Simulation summary

Sc2SeS2 (Immm), (011)-oriented surface, sites: 1 by the study of adsorption in the RPA (on RPBE's orbitals and r2SCAN's structures) → adsorption energy of H2O in the RPA -0.91 eV